GGA-PBEsol predicts that a film with its surfaces parallel to the (10-10) planes of ScRuIn (about 11 Å thick (on the ordered crystal's own axes), with Si for the outermost In) has a density of states within about 0.2 eV of the Fermi level of 0.673 states/eV per atom. GGA-PBEsol gives the (11-20) surface of Ba2NiCu (space group R3m) (6.4 Å film) a density of states within about 0.2 eV of the Fermi level of 0.617 states/eV per atom. r²SCAN predicts that a (11-20) film of BaCu2Al (about 13 Å thick (on the ordered crystal's own axes), with La for the outermost Ba) has a density of states within about 0.2 eV of the Fermi level of 0.662 states/eV per atom. N12 gives Zr6CO2 (space group P-31m) a density of states within about 0.2 eV of the Fermi level of 0.914 states/eV per atom. GGA-PBEsol predicts that Rh5Zn (101) (space group P4/mmm) (10.5 Å film) has a density of states within about 0.2 eV of the Fermi level of 1.354 states/eV per atom. rMGGAC gives VCr (010) (space group Imma) (8.1 Å film) a density of states within about 0.2 eV of the Fermi level of 1.012 states/eV per atom. HSE predicts that the (110) surface of Ca2NiCuSn4 (space group Amm2) (7.8 Å film) has a density of states within about 0.2 eV of the Fermi level of 0.483 states/eV per atom. HSE predicts that the (11-20) surface of Nb4AgSnC2 (space group P-6m2) (4.8 Å film) has a density of states within about 0.2 eV of the Fermi level of 0.520 states/eV per atom. r2SCAN+SOC predicts that the (100) surface of La4InTe3 (space group I4/mmm) (6.4 Å film) has a density of states within about 0.2 eV of the Fermi level of 0.529 states/eV per atom. GGA-PBEsol predicts that ordered CoGa0.75Al0.25 (110) (space group P4/mmm) (6.0 Å film) has a density of states within about 0.2 eV of the Fermi level of 0.980 states/eV per atom. r²SCAN gives Ru2Ni2Cu3 (11-20) (space group R3m) (5.1 Å film) (remark: doubtful: the cells may be in different spin or electronic states, so their differences needn't come from the stated change) a density of states within about 0.2 eV of the Fermi level of 1.295 states/eV per atom. HSE gives Ba5Ag (110) (space group P4/mmm) (8.8 Å film) a density of states within about 0.2 eV of the Fermi level of 1.199 states/eV per atom. GGA-PBEsol gives HfTiMoNi (110) (space group P4mm) (11.2 Å film) a density of states within about 0.2 eV of the Fermi level of 1.140 states/eV per atom. HSE gives CaZn3Al (100) (space group I4mm) (8.3 Å film) a density of states within about 0.2 eV of the Fermi level of 0.396 states/eV per atom. DFT-LDA gives ordered Sr0.5Ca0.5Si2 (space group P-3m1) a density of states within about 0.2 eV of the Fermi level of 0.196 states/eV per atom. DFT-LDA gives ordered SnAs0.8P0.2 (110) (space group I4/mmm) (11.3 Å film) a density of states within about 0.2 eV of the Fermi level of 0.415 states/eV per atom. GGA-PBEsol gives aluminium antimonide (010) (space group Cm) (9.6 Å film) a density of states within about 0.2 eV of the Fermi level of 0.230 states/eV per atom. HSE gives MgTi2C (11-20) (space group R-3m) (4.6 Å film) a density of states within about 0.2 eV of the Fermi level of 0.730 states/eV per atom. HSE gives AgSnBi (110) (space group I4mm) (11.9 Å film) a density of states within about 0.2 eV of the Fermi level of 0.325 states/eV per atom. MS1 gives NbNi2 (001) (space group I4/mmm) (7.8 Å film) a density of states within about 0.2 eV of the Fermi level of 0.956 states/eV per atom. r²SCAN predicts that Pt2Ni (100) (space group I4/mmm) (4.1 Å film) has a density of states within about 0.2 eV of the Fermi level of 0.992 states/eV per atom, a spin polarisation near the Fermi level of -55.99 % and a largest spin moment on one atom of 1.201 μB. r2SCAN+SOC gives ScHf4Zn5 (110) (space group P4/mmm) (9.2 Å film) a density of states within about 0.2 eV of the Fermi level of 0.800 states/eV per atom. GGA-PBEsol predicts that La2Mn2CGe2 (010) (space group C2/m) (6.1 Å film) has a density of states within about 0.2 eV of the Fermi level of 0.748 states/eV per atom, a spin polarisation near the Fermi level of 1.26 % and a largest spin moment on one atom of 2.158 μB. HISS gives MnPd4Cu4 (100) (space group I4/mmm) (7.9 Å film) a density of states within about 0.2 eV of the Fermi level of 0.223 states/eV per atom, a spin polarisation near the Fermi level of -14.76 % and a largest spin moment on one atom of 4.410 μB.